Computed values

Formula & Space group & Method & Result \\
\hline
monoclinic TaTe$_{3}$ & No. 11 & r2SCAN+rVV10 & imaginary dielectric function ε$_{2}$ (interband only) at 0.5 eV 33; imaginary dielectric function ε$_{2}$ (interband only) at 0.75 eV 18; imaginary dielectric function ε$_{2}$ (interband only) at 1 eV 19; imaginary dielectric function ε$_{2}$ (interband only) at 1.25 eV 15; imaginary dielectric function ε$_{2}$ (interband only) at 1.5 eV 13; imaginary dielectric function ε$_{2}$ (interband only) at 2 eV 13 \\
orthorhombic AcAsO & No. 63 & r2SCAN & imaginary dielectric function ε$_{2}$ (interband only) at 0.5 eV 21; imaginary dielectric function ε$_{2}$ (interband only) at 0.75 eV 4.4; imaginary dielectric function ε$_{2}$ (interband only) at 1 eV 1.8; imaginary dielectric function ε$_{2}$ (interband only) at 1.25 eV 1.1; imaginary dielectric function ε$_{2}$ (interband only) at 1.5 eV 0.80; imaginary dielectric function ε$_{2}$ (interband only) at 2 eV 0.51 \\
Ti5Mo & P4/mmm & r2SCAN & imaginary dielectric function ε$_{2}$ (interband only) at 3 eV 17; imaginary dielectric function ε$_{2}$ (interband only) at 5 eV 8.2 \\
Ca2La6CoRu & Fm-3m & r2SCAN & imaginary dielectric function ε$_{2}$ (interband only) at 3 eV 11; imaginary dielectric function ε$_{2}$ (interband only) at 5 eV 3.6 \\
tetragonal CaPd$_{2}$P$_{2}$ & No. 123 & r2SCAN & imaginary dielectric function ε$_{2}$ (interband only) at 3 eV 7.0; imaginary dielectric function ε$_{2}$ (interband only) at 5 eV 7.5 \\
tetragonal Y$_{2}$RuIr$_{3}$Ga$_{4}$ & No. 115 & r2SCAN & imaginary dielectric function ε$_{2}$ (interband only) at 0.5 eV 55; imaginary dielectric function ε$_{2}$ (interband only) at 0.75 eV 43; imaginary dielectric function ε$_{2}$ (interband only) at 1 eV 34; imaginary dielectric function ε$_{2}$ (interband only) at 1.25 eV 32; imaginary dielectric function ε$_{2}$ (interband only) at 1.5 eV 31; imaginary dielectric function ε$_{2}$ (interband only) at 2 eV 22 \\
TiNiCu2 & F-43m & r2SCAN & imaginary dielectric function ε$_{2}$ (interband only) at 3 eV 17; imaginary dielectric function ε$_{2}$ (interband only) at 5 eV 7.6 \\
tetragonal ordered W$_{0.25}$Mo$_{0.75}$ & No. 123 & r2SCAN & imaginary dielectric function ε$_{2}$ (interband only) at 3 eV 25; imaginary dielectric function ε$_{2}$ (interband only) at 5 eV 25 \\
tetragonal Sr$_{2}$Pd$_{4}$AuAs$_{3}$ & No. 115 & r2SCAN & imaginary dielectric function ε$_{2}$ (interband only) at 0.5 eV 46; imaginary dielectric function ε$_{2}$ (interband only) at 0.75 eV 33; imaginary dielectric function ε$_{2}$ (interband only) at 1 eV 24; imaginary dielectric function ε$_{2}$ (interband only) at 1.25 eV 16; imaginary dielectric function ε$_{2}$ (interband only) at 1.5 eV 13; imaginary dielectric function ε$_{2}$ (interband only) at 2 eV 13 \\
orthorhombic Ba$_{2}$Pd$_{4}$Si$_{3}$ & No. 64 & r2SCAN & imaginary dielectric function ε$_{2}$ (interband only) at 3 eV 8.7; imaginary dielectric function ε$_{2}$ (interband only) at 5 eV 7.7 \\
monoclinic YSc$_{5}$Se$_{6}$ & No. 12 & r2SCAN & imaginary dielectric function ε$_{2}$ (interband only) at 3 eV 1.1; imaginary dielectric function ε$_{2}$ (interband only) at 5 eV 7.6 \\
LaMn2C2 & Fddd & r2SCAN & imaginary dielectric function ε$_{2}$ (interband only) at 3 eV 11; imaginary dielectric function ε$_{2}$ (interband only) at 5 eV 9.7 \\
CaPd2Ga2 & P4/nmm & r2SCAN & imaginary dielectric function ε$_{2}$ (interband only) at 0.5 eV 107; imaginary dielectric function ε$_{2}$ (interband only) at 0.75 eV 57; imaginary dielectric function ε$_{2}$ (interband only) at 1 eV 38; imaginary dielectric function ε$_{2}$ (interband only) at 1.25 eV 28; imaginary dielectric function ε$_{2}$ (interband only) at 1.5 eV 22; imaginary dielectric function ε$_{2}$ (interband only) at 2 eV 11 \\
tetragonal CaAc$_{2}$InN & No. 123 & r2SCAN+rVV10 & imaginary dielectric function ε$_{2}$ (interband only) at 3 eV 9.8; imaginary dielectric function ε$_{2}$ (interband only) at 5 eV 4.8 \\
rhombohedral Y$_{3}$Pd$_{8}$In & No. 160 & r2SCAN & imaginary dielectric function ε$_{2}$ (interband only) at 0.5 eV 65; imaginary dielectric function ε$_{2}$ (interband only) at 0.75 eV 46; imaginary dielectric function ε$_{2}$ (interband only) at 1 eV 35; imaginary dielectric function ε$_{2}$ (interband only) at 1.25 eV 28; imaginary dielectric function ε$_{2}$ (interband only) at 1.5 eV 24; imaginary dielectric function ε$_{2}$ (interband only) at 2 eV 23 \\
YZr3 & Cmcm & r2SCAN & imaginary dielectric function ε$_{2}$ (interband only) at 0.5 eV 56; imaginary dielectric function ε$_{2}$ (interband only) at 0.75 eV 53; imaginary dielectric function ε$_{2}$ (interband only) at 1 eV 44; imaginary dielectric function ε$_{2}$ (interband only) at 1.25 eV 33; imaginary dielectric function ε$_{2}$ (interband only) at 1.5 eV 30; imaginary dielectric function ε$_{2}$ (interband only) at 2 eV 28 \\